First-principles data

hydroxylated monoclinic HfO2(-111), with 2.3 terminal OH and 2.3 bridging OH per nm², Ru atom (bonded to 8 C) of intact adsorbed RuCpEt(CO)2, coverage 0.76 per nm²; r2SCAN+rVV10; shortest bond length Ru-C: 1.82 Å; longest bond length Ru-C: 2.30 Å; height above the adsorbate-free surface's top heavy atom: 2.5 Å
Cl-adsorbed Rh(111) (θ = 1.3 Cl/nm², initially adsorbate-free surface), removal of one surface atom as Rh(g), simulation cell with a 0.75 nm² cross-section parallel to the surface; r2SCAN+rVV10 (remark: not checked against measurements; an upper bound; its electronic state is in doubt; r2SCAN+rVV10's magnetism here may be an artefact); removal energy (at the easiest site found, with any ligands taken from the surface): 7.04 eV